Simulation summary

| Compound | Method | Metal–substrate distance [angstrom] |
|---|---|---|
| Ga(010)/YTaO4(010) | r2SCAN+rVV10 | 1.91 |
| Pd(001)/WO3(001) | r2SCAN+rVV10 | 1.65 |